Computed values

- 4H-SiC in P63mc, Co on Si's site, 4H polytype, hexagonal (h) Si site, charge -2, 3 unpaired electrons, no free-carrier scattering, 1e20 defects/cm³, 300 K, relaxation-time approximation: r²SCAN + T-matrix and Boltzmann transport (remark: this method missed its lab check on dopants that give free carriers; the defect's scattering is probably a little low; leaves out scattering by the defect's spin or reorientation) 50% accumulation frequency of the lattice thermal conductivity 2.6 THz, phonon MFP Λ at κ$_{cum}$/κ$_{L}$ = 50% 1500 nm